First-principles data

## BiSnAg₄ in F4̄3m
PET-MAD-S 1.6 (machine-learned potential) results
remark: without LO-TO splitting
highest Γ-point phonon frequency: 211 cm-1